Simulation summary

## bare m-HfO2(001) surface, C atom (bonded to 3 H and Si; one of 3 alike) of intact adsorbed SiMe4, coverage 0.95 per nm²
r²SCAN ΔSCF on r²SCAN+rVV10 geometries results
remark: not checked against measurements; the surface is metastable, as it has a lower form
core-level C 1s binding-energy shift (relative to C bonded to 3 H and Si in gaseous SiMe4): -0.07 eV
initial-state part of the C 1s shift (relative to C bonded to 3 H and Si in gaseous SiMe4): 0.76 eV
final-state (screening) part of the C 1s shift (relative to C bonded to 3 H and Si in gaseous SiMe4): -0.83 eV